DFT results

The initial uptake of (benzene)(1,3-cyclohexadiene)ruthenium after the inhibitor aniline (100 Pa; a full layer wherever it stays) on Ru(0001) (bare) versus SiOCH, represented by methylated amorphous SiO2 with 2.8 Si–CH3 and 1.4 OH per nm² (precursor at 10 Pa) was studied in transition-state theory on r²SCAN+rVV10 (no better than guessing on published processes) (remark: this method missed its lab check on sticking probabilities; first steps on ideal surfaces, not a film's selectivity; one patch of a glass that a learned potential made; the limits are for a further step that takes 1 s or no time; the slab may have a lower form; this approach missed its lab check on selectivity; uptake on Ru(0001) is rough; uptake on SiOCH is rough), where its lower bound on log10 of the ratio of uptake rates, Ru(0001) to SiOCH, at 150 °C equals 6.0, its lower bound on log10 of the ratio of uptake rates, Ru(0001) to SiOCH, at 250 °C equals 5.1, its lower bound on log10 of the ratio of uptake rates, Ru(0001) to SiOCH, at 350 °C equals 4.5, its upper end of the range of log10(rate on Ru(0001) / rate on SiOCH) for uptake at 150 °C equals 8.5, its upper end of the range of log10(rate on Ru(0001) / rate on SiOCH) for uptake at 250 °C equals 9.6 and its upper end of the range of log10(rate on Ru(0001) / rate on SiOCH) for uptake at 350 °C equals 10.4.